First-principles data

Q: What does r2SCAN+rVV10 give for HoNaSe2 (space group R-3m) (remark: 4f levels left out)?
A: The energy above the ground-state hull is 0.0 meV per atom and the calculated density is 5.79 g/cm3.

Task: estimate the r2SCAN+rVV10 result for MgSrBaAs2 (space group Cmc21).
Answer: hole mass along the a-axis 0.35 m_e, b-axis hole effective mass 1.6 m_e and c-axis hole mass m_h,c 1.8 m_e

Task: estimate the r2SCAN+rVV10 result for La6Ge2Sb3Te (space group C2/m).
Answer: C11 125 GPa, C12 21.2 GPa, C13 24.3 GPa, C22 92.9 GPa, C23 59.6 GPa and C33 89.4 GPa

Task: estimate the r2SCAN result for Nb3TiC4 (space group Cmmm).
Answer: bulk modulus 301 GPa

Task: estimate the r2SCAN result for Ta6VMn5 (space group Cmmm).
Answer: net magnetic moment μ 0.14 Bohr magnetons per atom

Task: estimate the r2SCAN result for Zn9Ni3Zr (space group C2/m).
Answer: average Bader charge of Zr 1.56 e, average Bader charge of Ni -0.44 e and average Bader charge of Zn -0.03 e

Q: What does r2SCAN+rVV10 shifted to the HSE06 gap give for BiBa3As (space group P21/c)?
A: The calculated onset energy in excess of the band gap E_g is 0.29 eV, the direct absorption onset at α = 10 μm⁻¹ is 1.63 eV, the α_dir(589 nm) is 29 per μm and the theoretical maximum power conversion efficiency of a 0.5 μm thick solar cell from direct absorption is 24.9 %.

Task: estimate the r2SCAN+rVV10 result for C13H16FNO (space group P21).
Answer: energy above the ground-state hull 151 meV per atom, cohesive energy E_c 4.80 eV/atom and calculated density 1.37 g/cm3